HSE06 hybrid DFT run on La2Al2Se3S (Pm, monoclinic) (remark: doubtful: it includes the strain energy of another functional's geometry) finished: energy of mixing from LaAlSe2 and LaAlS2 in the P21/m structure = 12.88 meV/atom